Computed values

Formula	Space group	System	Functional	Remark	Result
Nb4AgSnC2	P-6m2	(11-20) facet, 7.9 Å film	PET-MAD-S 1.6 (machine-learned potential)	-	surface energy 2.21 J/m2
CoCuSn4	P4/mmm	-	DFT (PBEsol)	-	bulk modulus K 89 GPa
Zr4AlN2	Cmcm	Cl on the N site, 1 in 8	DFT (r2SCAN)	doubtful	energy of substitution 2.62 eV
Pt2PdB	Cmcm	(100) facet, 5.1 Å film	DFT (r2SCAN)	-	theoretical bandgap energy 0.00 eV
Cs3TaO4	I-42m	(100) surface, 6.1 Å film	HSE12s	-	theoretical bandgap energy 4.10 eV
Lu2Si2O7	P2_1/c	-	r2SCAN+rVV10	doubtful	hole effective mass (harmonic mean over directions) 1.855 m_e
MgBeSe2	Cm	As substituting for Se (next to 1 Be), 1 in 24	DFT (PBEsol)	-	energy of substitution 2.60 eV
CrPt5	P4/mmm	(110) facet, 7.7 Å film	r2SCAN+rVV10	doubtful: it includes the strain energy of another functional's geometry	surface energy 2.40 J/m2
In2SeS	P6_3mc	two-dimensional structure, 4 layers	MS-B86bl	-	ionisation energy 5.54 eV
orthorhombic BaSi2	Pnma	F substituting for Si (site 1 of 3), 3.12% F	DFT (r2SCAN)	-	net spin magnetisation per cell 1 μ_B
K5LiSb2	R-3m	Cd on the Li site, 1 in 4	DFT (PBEsol)	doubtful	net spin magnetisation per cell 0.250 μ_B; maximum site-projected spin moment 0.014 μ_B
HfIr4Al3	P4/mmm	neutral Ir vacancy, 32-atom cell, from the pure elements	DFT (r2SCAN)	-	defect formation enthalpy ΔH_f 2.02 eV